HSE12s gives Sc2ZnSnN4 (Pm) a calculated band gap of 2.15 eV.
rMS-RPBEl gives monoclinic Mo2As2P (Cm) a calculated band gap of 0.00 eV.